DFT results

compound; symmetry; system; functional; remark; result
Mn2Al intermetallic; I4/mmm, #139; +1% biaxial strain in the (110) plane; DFT-r2SCAN; -; "lattice parameter a 2.780 angstrom; c-axis lattice parameter 8.889 angstrom; crystallographic density Dx 6.617 g/cc; nearest-neighbor distance averaged over all atoms 2.393 angstrom; minimum first-shell distance around Al 2.510 angstrom; largest Al–ligand distance in the first coordination shell 2.864 angstrom"
Rh3Ni3Ru2Al8; P4/mmm; P4/mmm order with 50% unlike pairs; DFT-r2SCAN; -; "lattice parameter a 4.138 angstrom; c-axis lattice parameter 11.87 angstrom; crystallographic density Dx 7.375 g/cc; nearest-neighbor distance averaged over all atoms 2.540 angstrom"
Bi3SbSe2Te4; Pm, #6; -; r2SCAN+D3(BJ); -; "lattice parameter a 7.412 angstrom; b 4.274 angstrom; c-axis lattice parameter 10.55 angstrom; crystallographic density Dx 7.244 g/cc; nearest-neighbor distance averaged over all atoms 3.012 angstrom; lattice angle β of the conventional cell 103.5 °"
Ga2STe2; Imm2; +1.5% biaxial strain in the (100) plane; DFT-HSE06; -; "lattice parameter a 4.129 angstrom; b 12.18 angstrom; c-axis lattice parameter 6.005 angstrom; crystallographic density Dx 4.694 g/cc; nearest-neighbor distance averaged over all atoms 2.405 angstrom; relative change in the (100) interplanar spacing -0.253 %"
cobalt scandium oxide (CoSc2O); R-3m, #166; -; DFT-r2SCAN; -; "lattice parameter a 3.107 angstrom; c-axis lattice parameter 19.46 angstrom; crystallographic density Dx 5.050 g/cc; nearest-neighbor distance averaged over all atoms 2.345 angstrom; minimum first-shell distance around Sc 2.265 angstrom; largest Sc–ligand distance in the first coordination shell 2.265 angstrom"
VMn3Te8; R-3m; -; rev-vdW-DF2; -; "lattice parameter a 7.476 angstrom; c-axis lattice parameter 19.16 angstrom; crystallographic density Dx 6.642 g/cc; nearest-neighbor distance averaged over all atoms 2.674 angstrom"
IrNi3Ge2Si2; Pm, #6; -; DFT-r2SCAN; -; "lattice parameter a 5.275 angstrom; b 3.414 angstrom; c-axis lattice parameter 5.891 angstrom; crystallographic density Dx 8.916 g/cc; nearest-neighbor distance averaged over all atoms 2.333 angstrom; lattice angle β of the conventional cell 90.42 °"
gold vanadium sulfide (AuVS2); R-3m, #166; at 10 GPa; DFT-r2SCAN; -; "lattice parameter a 3.101 angstrom; c-axis lattice parameter 22.50 angstrom; crystallographic density Dx 8.296 g/cc; nearest-neighbor distance averaged over all atoms 2.301 angstrom; minimum first-shell distance around V 2.299 angstrom; largest V–ligand distance in the first coordination shell 2.299 angstrom"
Re4Mn9Co; P63/mmc; -; DFT-PBE; -; "lattice parameter a 7.603 angstrom; c-axis lattice parameter 8.050 angstrom"
MgHgSi2As4; C2; -; DFT-PBEsol; -; "lattice parameter a 8.333 angstrom; b 10.87 angstrom; c-axis lattice parameter 5.893 angstrom; crystallographic density Dx 5.107 g/cc; nearest-neighbor distance averaged over all atoms 2.430 angstrom"
Ti5Mo4Ir intermetallic; P4/mmm, #123; -; DFT-PBEsol; -; "lattice parameter a 3.098 angstrom; c-axis lattice parameter 15.73 angstrom; crystallographic density Dx 8.967 g/cc; nearest-neighbor distance averaged over all atoms 2.691 angstrom"
HfTi2Zn2Al2 intermetallic; C2/m, #12; +0.75% biaxial strain in the (001) plane; DFT-r2SCAN; -; "lattice parameter a 8.429 angstrom; b 5.882 angstrom; c-axis lattice parameter 9.515 angstrom; crystallographic density Dx 6.626 g/cc; nearest-neighbor distance averaged over all atoms 2.660 angstrom; minimum first-shell distance around Ti 2.807 angstrom"
SiGe3N4O2; P1, #1; +1.5% biaxial strain in the (001) plane; DFT-HSE06; -; "lattice parameter a 5.129 angstrom; b 5.506 angstrom; c-axis lattice parameter 5.403 angstrom; crystallographic density Dx 4.076 g/cc; nearest-neighbor distance averaged over all atoms 1.729 angstrom; minimum first-shell distance around N 1.731 angstrom"
Ti4C2SnPb; P2/m; -; DFT-r2SCAN; -; "lattice parameter a 5.546 angstrom; b 3.199 angstrom; c-axis lattice parameter 7.192 angstrom; crystallographic density Dx 7.293 g/cc; nearest-neighbor distance averaged over all atoms 2.358 angstrom; lattice angle β of the conventional cell 104.9 °"
TiMnPdCd intermetallic; Pmmm, #47; +1.5% biaxial strain in the (010) plane; DFT-PBEsol; doubtful; "lattice parameter a 3.609 angstrom; b 3.954 angstrom; c-axis lattice parameter 4.299 angstrom; crystallographic density Dx 8.703 g/cc; nearest-neighbor distance averaged over all atoms 2.677 angstrom; minimum first-shell distance around Ti 2.677 angstrom"
SrPd2In; Pmma; -; DFT-r2SCAN; -; "lattice parameter a 5.659 angstrom; b 4.468 angstrom; c-axis lattice parameter 7.220 angstrom; crystallographic density Dx 7.554 g/cc; nearest-neighbor distance averaged over all atoms 2.802 angstrom; minimum first-shell distance around Pd 2.682 angstrom"